| Compound | Space group | Case | experimental value | Functional | Remark | Result |
|---|---|---|---|---|---|---|
| Fe4Ni2InGa | P-4m2 | - | - | SevenNet-l3i5 (machine-learned potential) | doubtful: it relaxed to a cell whose proportions differ from the given one's by over 8% | volume per atom 13 A^3/atom |
| In4Al3PAs6 | R3m, #160 | - | - | GGA-PBEsol | - | hole effective mass (harmonic mean over directions) 0.102 m0 |
| Cu2ZnSnS4 (copper zinc tin sulfide) | Pmn21, #31 | at 4 gigapascals | Cu2ZnSnS4 (I-4) at ambient pressure: refractive index = 2.817 (at 590.4 nm, 300 K, spectroscopic ellipsometry) | GGA-PBEsol | - | lowest photon energy hν with α ≥ 10 μm⁻¹ 1.778 eV; reflectivity at 589 nm 28.23 %; n at 589 nm 3.121; extinction coefficient at 589 nm 0.643; n at 193 nm 2.340; extinction coefficient at 193 nm 1.923 |
| CrSn2O6 | P42/mnm, #136 | ε_[110] = -2.4%, uniaxial | - | GGA-PBEsol | - | reflectivity at 589 nm 19.93 %; n at 589 nm 2.504; extinction coefficient at 589 nm 0.480; n at 193 nm 1.869; extinction coefficient at 193 nm 1.282 |